| Crystal | Space group | System | Method | Remark | Largest spin moment on one atom [μB] |
|---|---|---|---|---|---|
| pseudo-hollandite Cr5TlS8 | - | - | r²SCAN+rVV10 | not the ground state | 2.904 |
| Mn2Ge | I4/mmm | (001)-oriented surface, t_film = 12.3 Å | DFT (LDA) | - | 4.085 |